Calculated properties

Calculations on AlAsO$_4$ (I4$_1$md) with DFT-PBE yield a mass per unit volume of 4.91 g/cm3, an energy above the convex hull of competing phases of 74 meV atom⁻¹ and an E$_{coh}$ of 5.05 eV per atom. In experiments on AlAsO4 (trigonal, P3121), the density is 3.25 g/cm³ (298 K).
Calculations on InNbWO$_6$ (Imma) with DFT-r2SCAN yield a mass per unit volume of 5.78 g/cm3, an energy above the convex hull of competing phases of 83 meV atom⁻¹ and an E$_{coh}$ of 6.05 eV per atom.
With DFT-r2SCAN, we obtain for Li3PS4 (Cm) a mass per unit volume of 1.88 g/cm3 and an E$_{coh}$ of 3.55 eV per atom.
Calculations on SrSbO$_3$ (P2$_1$/c) with DFT-r2SCAN yield a mass per unit volume of 5.97 g/cm3, an energy above the convex hull of competing phases of 128 meV atom⁻¹ and an E$_{coh}$ of 4.77 eV per atom.
With DFT-PBEsol, we obtain for α-PbSnF$_4$ (P4/nmm) a mass per unit volume of 6.93 g/cm3. Measurements on it find a density of 6.57 g/cm³ (tetragonal, X-ray density).
With r²SCAN+D4, we obtain for La$_2$GeBr$_2$ (R$\bar{3}$m) a mass per unit volume of 4.98 g/cm3 and an energy above the convex hull of competing phases of -10 meV atom⁻¹.
Calculations on half-Heusler LiMgSb (F-43m) with DFT-r2SCAN yield a mass per unit volume of 3.52 g/cm3, an energy above the convex hull of competing phases of 213 meV atom⁻¹ and an E$_{coh}$ of 2.43 eV per atom.
Calculations on TmPS (Pnma) with DFT-r2SCAN yield a mass per unit volume of 6.75 g/cm3 and an energy above the convex hull of competing phases of -34 meV atom⁻¹.
Calculations on BaZnO2 (Cmcm) with DFT-r2SCAN yield a mass per unit volume of 6.29 g/cm3 and an E$_{coh}$ of 4.55 eV per atom.
Calculations on HfNiBi$_2$ (P3m1) with DFT (LDA) yield a mass per unit volume of 11.35 g/cm3 and a density of states at the Fermi level of 0.84 per eV per atom.
Calculations on chalcopyrite ZnSiSb$_2$ with r²SCAN+rVV10 yield a mass per unit volume of 5.16 g/cm3, an energy above the convex hull of competing phases of 40 meV atom⁻¹ and an E$_{coh}$ of 3.02 eV per atom.
Calculations on Y$_5$NiPb$_3$ (P6$_3$/mcm) with DFT-r2SCAN yield a mass per unit volume of 7.68 g/cm3, an energy above the convex hull of competing phases of 20 meV atom⁻¹, an E$_{coh}$ of 4.42 eV per atom and a density of states at the Fermi level of 0.74 per eV per atom.
With DFT-r2SCAN, we obtain for HfTi$_2$Te (P4/mmm) a mass per unit volume of 8.72 g/cm3, an energy above the convex hull of competing phases of 150 meV atom⁻¹, an E$_{coh}$ of 4.79 eV per atom and a density of states at the Fermi level of 0.64 per eV per atom.
With DFT-PBEsol, we obtain for TaWB$_3$ (Cmcm) a mass per unit volume of 13.85 g/cm3 and a density of states at the Fermi level of 0.28 per eV per atom.
Calculations on Th$_2$ReTc$_2$Al (Cmcm) with DFT-r2SCAN yield a mass per unit volume of 12.34 g/cm3, an energy above the convex hull of competing phases of 32 meV atom⁻¹, an E$_{coh}$ of 6.19 eV per atom and a density of states at the Fermi level of 0.90 per eV per atom.
Calculations on Sr2Hf(CN2)4 (Pmna) with DFT-r2SCAN yield a mass per unit volume of 3.47 g/cm3, an energy above the convex hull of competing phases of 5 meV atom⁻¹ and an E$_{coh}$ of 6.07 eV per atom.